According to r2SCAN+rVV10//rev-vdW-DF2, the surface reaction Mo(acac)2(ads) + H(ads) → Mo(acac)(ads) + Hacac(ads) on Mo(321) (Hacac: acetylacetone (enol), acac: acetylacetonate) (remark: this method puts whole depositions too far uphill) has a ΔE of reaction with adsorbates at infinite separation of 0.45 eV.